With optB88-vdW, we obtain for cubic PbHfO₃ a shear modulus (Hill average) of 94.03 GPa, a Young's modulus (Hill average) of 238.5 GPa, an elastic constant C11 of 324.6 GPa, an elastic constant C12 of 95.09 GPa and an elastic constant C44 of 82.27 GPa.
With revTPSS, we obtain for PbZrO3 in Pm-3m (at 5 GPa) a shear modulus (Hill average) of 87.87 GPa, a Young's modulus (Hill average) of 228.2 GPa, an elastic constant C11 of 369.9 GPa, an elastic constant C12 of 97.80 GPa and an elastic constant C44 of 65.11 GPa. Experimentally, PbZrO3 (cubic perovskite, Pm-3m) at ambient pressure has a C11 of 212 GPa (single crystal, paraelectric phase, 151 K above Tc, slightly clamped, Brillouin light scattering) and a C44 of 71.3 GPa (single crystal, paraelectric phase, about 151 K above the antiferroelectric transition, Brillouin light scattering).
Calculations on wurtzite InP in P6₃mc with AM05 yield a shear modulus (Hill average) of 32.17 GPa, a Young's modulus (Hill average) of 82.62 GPa, an elastic constant C11 of 110.3 GPa, an elastic constant C12 of 45.74 GPa and an elastic constant C13 of 33.92 GPa. Experiment gives InP (F-43m) a shear modulus of 33 GPa and a Young's modulus of 95 GPa (polycrystal).
Calculations on orthorhombic Hg₄SeTe₂S in Aem2 with Stillinger-Weber (force field) yield a shear modulus (Hill average) of 17.06 GPa, a Young's modulus (Hill average) of 45.92 GPa, a highest zone-centre vibration of the computed cell of 328.4 cm⁻¹ and an energy relative to the Pm order with 46% unlike pairs of -0.913 meV/atom.